* rhombohedral Pb2CGe(11-20) surface (R3m, rhombohedral), 6.1 Å thick: PBEsol work function φ 3.37 eV
* tetragonal CuO(101) surface (P42/mmc, tetragonal), 5.1 Å thick: PBE+D3(BJ) work function φ 5.61 eV [experiment: CuO (tenorite, C2/c): work function = 5.3 eV]
* cubic In(001) surface (Im-3m, cubic), 9.3 Å thick: PBEsol work function φ 3.95 eV [experiment: In (tetragonal, In type, I4/mmm): work function = 4.08 eV]
* orthorhombic TiTaW2(010) surface (Cmm2, orthorhombic), 9.0 Å thick: LDA work function φ 4.96 eV
* TiS2, neutral Ti-site vacancy (V(Ti)) in a sheet, 48-site supercell: PBE work function φ 6.27 eV
* cubic ThSb(001) surface (Fm-3m, cubic), 12.6 Å thick: PBEsol work function φ 3.61 eV
* NbAl (P-6m2), (11-20) surface, 5.9 Å film: PBEsol work function φ 4.00 eV
* AgAl (R-3m), (11-20) surface, 5.9 Å film: PBE work function φ 3.98 eV
* D023 ZrAl3(100) surface, 10.0 Å thick: PBEsol work function φ 4.32 eV [experiment: ZrAl3 (phase not stated): work function = 3.31 eV (1400 K, approximate)]
* beta-Sn3N4(10-10) surface, 7.6 Å thick: PBEsol+D3(BJ) work function φ 5.93 eV
* rock-salt ZrN (Fm-3m), (001) surface, 9.1 Å film: LDA work function φ 2.27 eV [experiment: ZrN (Fm-3m): work function = 3.9 eV]
* WSe2, vanadium substitutional on W in a sheet, 1 out of 12: PBEsol work function φ 5.28 eV
* orthorhombic AuCuSn2(010) surface (Imm2, orthorhombic), 15.7 Å thick: r²SCAN work function φ 4.61 eV
* orthorhombic HfZrCN(100) surface (Pmn21, orthorhombic), 8.1 Å thick: PBE work function φ 3.54 eV
* MnSb, (10-10) film, about 10 Å thick, with P for the outermost Sb: LDA work function φ 4.84 eV
* SrSnP, (100) film, about 9 Å thick (on the ordered crystal's own axes): PBEsol work function φ 3.43 eV
* 1T-TiSe2, 2D sheet, thickness 1 layer: LDA work function φ 5.58 eV
* orthorhombic TiNiSi2(001) surface (Pmmn, orthorhombic), 9.7 Å thick: PW91 work function φ 3.62 eV
* ordered Sb2S1.5Se0.5Te, Pb substitutional on Sb (Pb(Sb)) (site 3 of 4) in a sheet, 1 out of 16: PW91 (remark: doubtful) work function φ 5.15 eV
* Al2Cu, (110) thin film, thickness ≈ 12 Å, Sn substituted for the outermost Al: revPBE work function φ 4.16 eV
* Ni2GeSi (Pmn21), (100) surface, 10.2 Å film: PBE work function φ 4.68 eV
* AlB2-type MoB2(11-20) surface, 4.5 Å thick: PBEsol work function φ 5.26 eV
* anatase IrO2 (I41/amd), (110) surface, 4.1 Å film: r²SCAN+D3(BJ) work function φ 5.29 eV
* CoPd3 (Pm-3m), (111) surface, 8.9 Å film: PBE work function φ 4.98 eV
* VMoO2 (P-3m1), (10-10) surface, 4.7 Å film: PBEsol (remark: doubtful: the cells may differ in a second way, such as a distortion that only some of them made, so their differences needn't come from the stated change) work function φ 4.18 eV
* WMo2, (110) thin film, ~9 Å thick: PBEsol work function φ 4.78 eV
* TiTaSi2 (Immm), (100) surface, 8.9 Å film: PBEsol work function φ 4.24 eV
* GeSc2SeTe3, sheet: LDA (remark: doubtful) work function φ 5.75 eV
* Mo2C (Pbcn), (010) surface, 12.1 Å film: PBE work function φ 4.13 eV [experiment: Mo2C (phase not stated): work function = 4.74 eV]
* tetragonal Ga2AlBi3(100) surface (I-4m2, tetragonal), 6.7 Å thick: PBE work function φ 4.37 eV
* ThGe2, (001) film, about 10 Å thick: r²SCAN work function φ 3.54 eV
* monoclinic CoNiGeSi(100) surface (P21, monoclinic), 9.0 Å thick: PBEsol work function φ 4.63 eV